Simulation summary

cubic-phase TaN (100) surface, bare before adsorption, with 15.6 × 10¹⁴ O atoms/cm² adsorbed, removal of one surface atom as NO(g), A = 0.77 nm² per surface cell by r2SCAN+rVV10 (remark: not checked against measurements; a rebuilt layer, which a real surface needn't reach; an upper bound; r2SCAN+rVV10's magnetism here may be an artefact; the slab may be too thin; the starting surface has a lower form) -> removal energy (at the easiest site found, with any ligands taken from the surface) 7.54 eV
initially bare NiSi(010) surface (Pnma, shortest axis b) at an adsorbed Br coverage of 14.2 nm⁻², removal of one surface atom as SiBr4(g), A = 1.13 nm² per surface cell by r2SCAN+rVV10 (remark: not checked against measurements; a rebuilt layer, which a real surface needn't reach; an upper bound; the starting surface has a lower form) -> removal energy (at the easiest site found, with any ligands taken from the surface) 0.60 eV
Cu$_2$O(111) (initially clean) + 9.7 HBr(ads) per nm², removal of one surface atom as H2O(g), A = 1.24 nm² per surface cell by RPBE//r2SCAN+rVV10 (remark: not checked against measurements; a rebuilt layer, which a real surface needn't reach; an upper bound) -> removal energy (at the easiest site found, with any ligands taken from the surface) 0.43 eV
HF/SnO$_2$(110) (rutile, 7.0 molecules nm⁻² adsorbed on the clean surface), removal of one surface atom as SnF4(g), A = 1.29 nm² per surface cell by HSE06//r2SCAN+rVV10 (remark: not checked against measurements; an upper bound; sensitive to the slab's thickness) -> removal energy (at the easiest site found, with any ligands taken from the surface) 4.10 eV
Ge(100) slab with I surface coverage of 6.3 atoms per square nanometre, built from the bare p(2×2) surface with buckled dimers, removal of one surface atom as GeI4(g), A = 1.28 nm² per surface cell by r2SCAN+rVV10 (remark: not checked against measurements; an upper bound) -> removal energy (at the easiest site found, with any ligands taken from the surface) 4.85 eV
GaAs(110) surface carrying 3.0 adsorbed bromine atoms per nm², with no adsorbates beforehand, removal of one surface atom as AsBr3(g), A = 1.35 nm² per surface cell by HSE06//r2SCAN+rVV10 (remark: not checked against measurements; a rebuilt layer, which a real surface needn't reach; an upper bound) -> removal energy (at the easiest site found, with any ligands taken from the surface) 4.09 eV
α-Al$_2$O$_3$(1-102) (initially bare) at a coverage of 4.1 HBr/nm², removal of one surface atom as H2O(g), A = 1.22 nm² per surface cell by HSE06//r2SCAN+rVV10 (remark: not checked against measurements; an upper bound) -> removal energy (at the easiest site found, with any ligands taken from the surface) 2.95 eV
pristine p(2×2)-reconstructed Si$_{0.5}$Ge$_{0.5}$(100) slab with tilted dimers after H adsorption at 9.8 per nm², removal of one surface atom as SiH4(g), A = 1.23 nm² per surface cell by rev-vdW-DF2//r2SCAN+rVV10 (remark: not checked against measurements; a rebuilt layer, which a real surface needn't reach; an upper bound; one random arrangement of the alloy) -> removal energy (at the easiest site found, with any ligands taken from the surface) 2.65 eV